When Os on Ga's site in zinc-blende GaP [F-43m] (net spin 1 μB at charge 0 and 2 μB at charge -1) is calculated with r2SCAN meta-GGA (remark: the spin is unsure; such values missed their lab check), the emission width at 0 K (electron capture at charge 0) is 0.14 eV and the emission width at 0 K (hole capture at charge -1) is 0.14 eV.

When the point defect C_O in hexagonal lanthanum sesquioxide [P-3m1] (spin magnetic moments of 0 and 1 μB in charge states +6 and +5, respectively, metastable in charge state +5) is calculated with DD-r²SCAN (remark: it has rearranged away from the named sites; one charge is never the lowest (negative U); an unsure charge correction; one vibration describes it poorly; the host also self-traps holes; such values missed their lab check), the emission width at 0 K (hole capture at charge +5) is 0.38 eV.

When the H_i-Ti_Al associate in wurtzite aluminium nitride (total spin moment of 0 μB in the 0 charge state and 1 μB in the -1 charge state) is calculated with r2SCAN meta-GGA (remark: such values missed their lab check), the emission width at 0 K (hole capture at charge -1) is 0.58 eV.

When the point defect Cl_O in monoclinic zirconium(IV) oxide (on O bonded to 3 Zr at 2.09 Å on average, magnetization 0 μB per cell at charge +1 and 1 μB per cell at charge 0) is calculated with HISS (remark: the host also self-traps holes; such values missed their lab check), the emission width at 0 K (hole capture at charge 0) is 0.56 eV.

We ran r2SCAN meta-GGA on a vacancy of Si in ZrSiO4 [I41/amd] (net spin 0 μB at charge -2 and 1 μB at charge -3, in a metastable form at charge -3) (remark: one charge is never the lowest (negative U); such values missed their lab check) and found that its emission width at 0 K (hole capture at charge -3) is 0.53 eV.

We ran HSE06 hybrid DFT on the Si_Hf-Si_Hf associate in baddeleyite-type hafnium(IV) oxide (total spin moment of 0 μB in the 0 charge state and 1 μB in the -1 charge state) (remark: one charge is never the lowest (negative U); one vibration describes it poorly; the host also self-traps holes; such values missed their lab check) and found that its emission width at 0 K (hole capture at charge -1) is 0.45 eV.

When the point defect Pd_Ge in rutile germanium(IV) oxide [P42/mnm] (total spin moment of 0 μB in the 0 charge state and 1 μB in the -1 charge state) is calculated with HISS (remark: such values missed their lab check), the emission width at 0 K (hole capture at charge -1) is 0.67 eV.

When the v_N-Hf_Si associate in beta-trisilicon tetranitride [P63/m] (on N bonded to 3 Si at 1.73 Å on average, magnetization 0 μB per cell at charge +1 and 1 μB per cell at charge 0) is calculated with HSE06 hybrid DFT (remark: such values missed their lab check), the emission width at 0 K (electron capture at charge +1) is 0.52 eV and the emission width at 0 K (hole capture at charge 0) is 0.51 eV.

We ran HISS on the Ca_Ga-B_Ga associate in wurtzite gallium mononitride (total spin moment of 1 μB in the 0 charge state and 0 μB in the -1 charge state) (remark: such values missed their lab check) and found that its emission width at 0 K (electron capture at charge 0) is 0.44 eV and its emission width at 0 K (hole capture at charge -1) is 0.44 eV.

We ran DD-r²SCAN on La on Al's site next to a vacancy of O in alpha-Al2O3 [R-3c] (net spin 1 μB at charge +3 and 0 μB at charge +2) (remark: such values missed their lab check) and found that its emission width at 0 K (electron capture at charge +3) is 0.82 eV.

When vanadium at the tin position in rutile tin(IV) oxide (total spin moment of 1 μB in the 0 charge state and 2 μB in the -1 charge state) is calculated with HISS (remark: such values missed their lab check), the emission width at 0 K (hole capture at charge -1) is 0.62 eV.

When the point defect v_As in zinc-blende aluminium arsenide (total spin moment of 0 μB in the +1 charge state and 1 μB in the 0 charge state) is calculated with r2SCAN meta-GGA (remark: one charge is never the lowest (negative U); such values missed their lab check), the emission width at 0 K (hole capture at charge 0) is 0.21 eV.

When the v_O-N_O associate in monoclinic gallium sesquioxide (3-fold Ga-coordinated O site (mean distance 1.91 Å) and 4-fold Ga-coordinated O site (mean distance 2.01 Å), total magnetic moment 0 μB for q = +1 and 1 μB for q = 0, metastable configuration for q = +1) is calculated with r2SCAN meta-GGA (remark: one charge is never the lowest (negative U); one vibration describes it poorly; the host also self-traps holes; such values missed their lab check), the emission width at 0 K (hole capture at charge 0) is 0.45 eV.

We ran HISS on the v_As-C_As associate in zinc-blende gallium monoarsenide (total spin moment of 0 μB in the +2 charge state and 1 μB in the +1 charge state) (remark: one charge is never the lowest (negative U); such values missed their lab check) and found that its emission width at 0 K (electron capture at charge +2) is 0.11 eV.

We ran HSE06 hybrid DFT on the point defect Sc_Zn in cubic zinc telluride [F-43m] (total spin moment of 0 μB in the +1 charge state and 1 μB in the 0 charge state) (remark: such values missed their lab check) and found that its emission width at 0 K (electron capture at charge +1) is 0.13 eV and its emission width at 0 K (hole capture at charge 0) is 0.13 eV.

We ran HISS on the O_i-v_Si associate in 4H-carborundum (at a hexagonal (h) Si lattice site, total spin moment 0 μB in the 0 charge state and 1 μB in the -1 charge state) (remark: the same atoms are lower as another defect; the spin is unsure; may be a broken-symmetry spin state; such values missed their lab check) and found that its emission width at 0 K (electron capture at charge 0) is 0.35 eV and its emission width at 0 K (hole capture at charge -1) is 0.42 eV.

When B on Si's site next to interstitial Cu in alpha-quartz SiO2 [P3221] (net spin 1 μB at charge +1 and 0 μB at charge 0) is calculated with r2SCAN meta-GGA (remark: such values missed their lab check), the emission width at 0 K (electron capture at charge +1) is 0.57 eV and the emission width at 0 K (hole capture at charge 0) is 0.53 eV.

We ran DD-r²SCAN on vanadium at the yttrium position in cubic yttrium sesquioxide [Ia-3] (on Y bonded to 6 O at 2.28 Å on average, magnetization 1 μB per cell at charge +1 and 2 μB per cell at charge 0) (remark: such values missed their lab check) and found that its emission width at 0 K (electron capture at charge +1) is 0.68 eV.

When the point defect N_O in cubic scandium sesquioxide (total spin moment of 1 μB in the 0 charge state and 0 μB in the -1 charge state) is calculated with HSE06 hybrid DFT (remark: such values missed their lab check), the emission width at 0 K (electron capture at charge 0) is 0.63 eV and the emission width at 0 K (hole capture at charge -1) is 0.60 eV.

We ran DD-r²SCAN on the H_i-Mg_C associate in diamond (carbon) (total spin moment of 2 μB in the +1 charge state and 1 μB in the 0 charge state) (remark: such values missed their lab check) and found that its emission width at 0 K (electron capture at charge +1) is 0.28 eV and its emission width at 0 K (hole capture at charge 0) is 0.25 eV.

When the point defect Co_Mg in rock-salt magnesium monoxide (spin magnetic moments of 0 and 1 μB in charge states +1 and 0, respectively, metastable in charge state 0) is calculated with r2SCAN meta-GGA (remark: the spin is unsure; a lower electronic state was found; such values missed their lab check), the emission width at 0 K (electron capture at charge +1) is 0.81 eV.

We ran DD-r²SCAN on the point defect Te_O in bixbyite diindium trioxide [Ia-3] (total spin moment of 0 μB in the +2 charge state and 1 μB in the +1 charge state) (remark: one charge is never the lowest (negative U); the host also self-traps holes; such values missed their lab check) and found that its emission width at 0 K (hole capture at charge +1) is 0.47 eV.

We ran r2SCAN meta-GGA on the Pt_Si-Al_Si associate in diamond cubic elemental silicon (total spin moment of 0 μB in the +1 charge state and 1 μB in the 0 charge state) (remark: such values missed their lab check) and found that its emission width at 0 K (electron capture at charge +1) is 0.05 eV and its emission width at 0 K (hole capture at charge 0) is 0.08 eV.

We ran r2SCAN meta-GGA on Cu on Ti's site in rutile TiO2 [P42/mnm] (net spin 2 μB at charge -1 and 1 μB at charge -2) (remark: depends on the cell's size; such values missed their lab check) and found that its emission width at 0 K (electron capture at charge -1) is 0.46 eV.

When the point defect Si_Hf in zircon-type hafnium(IV) silicate (total spin moment of 2 μB in the +2 charge state and 1 μB in the +1 charge state) is calculated with HSE06 hybrid DFT (remark: the same atoms are lower as another defect; such values missed their lab check), the emission width at 0 K (electron capture at charge +2) is 0.50 eV.

When the v_In-Al_Zn associate in monoclinic indium gallium zinc oxide [P2/m] (cation-ordered structure, In site coordinated by 6 O, average distance 2.19 Å, total magnetic moment 2 μB for q = 0 and 1 μB for q = -1) is calculated with DD-r²SCAN (remark: one charge is never the lowest (negative U); the same atoms are lower as another defect; the spin is unsure; such values missed their lab check), the emission width at 0 K (electron capture at charge 0) is 0.52 eV.

We ran DD-r²SCAN on the In_Ge-Al_Ge associate in alpha-germanium (total spin moment of 0 μB in the 0 charge state and 1 μB in the -1 charge state) (remark: the pair isn't bound at some charges; such values missed their lab check) and found that its emission width at 0 K (electron capture at charge 0) is 0.10 eV.

When the point defect F_O in wurtzite beryllium monoxide (total spin moment of 1 μB in the 0 charge state and 0 μB in the -1 charge state) is calculated with HSE06 hybrid DFT (remark: one charge is never the lowest (negative U); such values missed their lab check), the emission width at 0 K (hole capture at charge -1) is 0.93 eV.

We ran HISS on the point defect Se_Zn in cubic zinc monoselenide (total spin moment of 1 μB in the +1 charge state and 0 μB in the 0 charge state) (remark: such values missed their lab check) and found that its emission width at 0 K (electron capture at charge +1) is 0.25 eV and its emission width at 0 K (hole capture at charge 0) is 0.15 eV.

We ran r2SCAN meta-GGA on the point defect B_N in c-boron nitride (total spin moment of 2 μB in the 0 charge state and 1 μB in the -1 charge state) (remark: the spin is unsure; such values missed their lab check) and found that its emission width at 0 K (electron capture at charge 0) is 0.72 eV and its emission width at 0 K (hole capture at charge -1) is 0.66 eV.

We ran HSE06 hybrid DFT on Sc on Hf's site next to a vacancy of O in HfZrO4 [Pc] (on the O site with 2 Hf + 2 Zr neighbours at a mean 2.19 Å, net spin 0 μB at charge -1 and 1 μB at charge -2) (remark: the pair isn't bound at some charges; the host also self-traps holes; such values missed their lab check) and found that its emission width at 0 K (hole capture at charge -2) is 0.49 eV.

We ran HISS on the point defect Pt_Zn in wurtzite zinc monoxide [P63mc] (total spin moment of 2 μB in the +2 charge state and 1 μB in the +1 charge state) (remark: the spin is unsure; such values missed their lab check) and found that its emission width at 0 K (electron capture at charge +2) is 0.37 eV.